Q: What does PBE give for ZrNiCu (P-62m) (+0.75% uniaxial strain along [1-100])?
A: The strain averaged over the two transverse directions is -0.305 %.

Q: What does rVV10 give for AlBN₂ (P6̄m2) (at p = 2 GPa) (remark: doubtful)?
A: The reciprocal of the direction-averaged inverse hole effective mass is 1.896 mₑ.

Task: estimate the GFN1-xTB (tight binding) result for ordered MoS₀.₅Se₁.₅ (P3m1) (remark: doubtful: it relaxed to a cell whose proportions differ from the given one's by over 8%).
Answer: electron band mass 0.90 mₑ

Q: What does PBEsol give for Zr2Ti3N5 (R-3m) (at 3 GPa)?
A: The length of lattice vector a is 3.070 Å, the lattice parameter c is 37.51 Å, the crystallographic density D_x is 6.444 g/cc, the nearest-neighbor distance averaged over all atoms is 2.148 Å, the minimum first-shell distance around Ti is 2.126 Å and the maximum first-shell Ti–neighbour separation r_max is 2.128 Å.

Q: What does PBEsol give for Ba2CuTeO6 (I4/mmm) (remark: doubtful)?
A: The spin polarisation in the vicinity of the Fermi level is -60.20 %.

Q: What does MACE-MPA-0 (machine-learned potential) give for YNdO₃ (P3m1)?
A: The elastic stiffness c44 is 69.62 GPa, the polycrystalline Poisson's ratio ν (Hill average) is 0.390, the polycrystalline longitudinal elastic wave velocity v_l is 5.216 km s⁻¹, the S-wave velocity of the polycrystalline material is 2.215 km s⁻¹ and the Debye temperature from elastic constants is 303.6 K.

Q: What does SevenNet-0 (machine-learned potential) give for TaWMoSi₆ (Cm)?
A: The VRH shear modulus G is 63.90 GPa, the E_Hill is 173.2 GPa, the polycrystalline Poisson's ratio ν (Hill average) is 0.355, the polycrystalline longitudinal elastic wave velocity v_l is 5.870 km s⁻¹, the S-wave velocity of the polycrystalline material is 2.780 km s⁻¹ and the Debye temperature from elastic constants is 386.0 K.

Q: What does PBE give for NbCrN₂ (P6̄m2) (lattice fixed to that of NbVN₂)?
A: The electronic DOS in a window of about ±0.2 eV centered on the Fermi energy is 0.601 states/eV per atom, the Fermi velocity averaged over the Fermi surface is 2.121 10⁵ m/s and the maximum local spin moment is 0.744 μB.

Task: estimate the revTPSS result for PbGeCTe (R3m) (remark: doubtful: it includes the strain energy of another functional's geometry).
Answer: enthalpy of formation 0.7 eV/atom

Q: What does EAM (force field) give for FeCo₃Ni₂ (P3m1)?
A: The VRH shear modulus G is 60.82 GPa, the E_Hill is 162.4 GPa, the elastic stiffness c11 is 256.4 GPa, the elastic stiffness c12 is 151.9 GPa, the elastic stiffness c13 is 91.08 GPa and the elastic stiffness c33 is 296.5 GPa.

Q: What does r2SCAN give for Ni₂In₃ (P3̄m1) (under biaxial strain of +1.5% in the (112̄0) plane)?
A: The electronic DOS in a window of about ±0.2 eV centered on the Fermi energy is 0.306 states/eV per atom.

Q: What does HSE06@PBE give for a two-dimensional crystal of PbBi₂Se₄ (uniaxially strained in-plane by +3%, normal to a shortest lattice vector)?
A: The electron affinity (EA) is 5.1 eV.